DFT results

cubic perovskite CsHgF3 (Pm-3m), +2% biaxial strain in the (001) plane | PBE+D3(BJ) | calculated minimum direct band gap 2.747 eV
bismuth bromide (BiBr3) (P6_322), (0001)-plane biaxial strain: -1.5% | HSE06@PBE | calculated minimum direct band gap 2.922 eV
zinc-blende silver iodide | DFT-LDA | calculated minimum direct band gap 1.056 eV; vs observed: band gap = 2.8 eV (zincblende)
hexagonal gallium nitride, -0.5% [0001] uniaxial strain | GW (G0W0@PBE) | calculated minimum direct band gap 3.144 eV; vs observed: unstrained GaN (2H, P63mc): band gap = 3.39 eV (300 K)